We ran r²SCAN on the Be-vacancy pair (Be$_{\mathrm{Ga}}$–V$_{\mathrm{O}}$) in monoclinic Ga$_{2}$O$_{3}$ (CN(Ga site) = 4 O at 1.84 Å on average, CN(O site) = 3 Ga at 1.91 Å on average, total moment 1 μ_B in the 0 charge state and 0 μ_B in the -1 charge state, using the metastable structure of the -1 charge state) (remark: one charge is never the lowest (negative U); such energies were too low in their lab check) and found that its vertical photoionization energy for electron emission from charge state -1 is 1.87 eV. When a Ga atom (bonded to 4 O at 1.79 to 1.90 Å) in a-GaZnO (Ga:Zn = 2:1) (quenched structure 4, no defects) is calculated with LAK on r²SCAN geometries (remark: such values missed their lab check; a learned potential made the glass), the gallium-71 quadrupolar coupling C_Q is -23.4 MHz.